Simulation summary

Formula & Symmetry & System & Functional & Result & observed \\
\hline
Ga2S2Se & Cc, no. 9 & (001) in-plane biaxial strain of -2% & Hartree-Fock & lowest zone-center optical phonon frequency (negative if imaginary) 73.72 cm-1 & - \\
FrScO2 & P63/mmc, no. 194 & - & r²SCAN & me* 0.40 mₑ & - \\
YSi & P21/m, no. 11 & - & GGA-PBEsol & bulk modulus B0 96 GPa & - \\
Cu3Si & P2/m, no. 10 & cell parameters taken from Pt3Si & GGA-PBEsol & computed electronic band gap 0.00 eV & - \\
Ga7As5Sb2 & I-4m2, no. 119 & - & HSE & computed Eg (direct) 0.867 eV & - \\
Ni5AuAg2 & Fmm2, no. 42 & - & GGA-PBEsol & total magnetic moment per atom 0.24 Bohr magnetons per atom & - \\
VCrIr3Fe3 & P-6m2 & - & MACE-MPA-0 (machine-learned potential) & average volume per atom 12.9 Å³/atom & - \\
RbBrCl2 & P63/mmc, no. 194 & - & PET-MAD-S 1.6 (machine-learned potential) & enthalpy of formation -1.23 eV/atom & RbBrCl2 (phase not stated): formation enthalpy -116.2 kcal/mol, or -1.26 eV/atom (298 K) \\